Computed values

KLiCdSe2 [I-4m2] was studied in hybrid DFT (HSE06), where its calculated Eg equals 2.4 eV.